We ran r²SCAN+D4 on HfZrS6 [No. 6] and found that its ΔHf is -1.4 eV per atom.
We ran GGA-PBEsol on Zr3S [No. 63] (wavelength: 633, thickness: 10) and found that its lowest plasma energy ħω_p over all polarisations is 2.35 eV, its second-highest principal plasma energy divided by the highest is 0.97, its reflectance (633 nm) is 59 %, its −ε′/ε″ (633 nm) is 0.11, its perceptual lightness L* is 80 and its CIE a* is 1.
When GaGeO3 [No. 162] is calculated with HSE, the calculated electronic band gap is 3.9 eV.
When Li4SrCa2Si2N6 [No. 12] is calculated with r²SCAN, the D_calc is 3.26 g/cm³, the formation energy with respect to competing phases is -6 meV atom⁻¹ and the E_coh per atom is 4.49 eV per atom.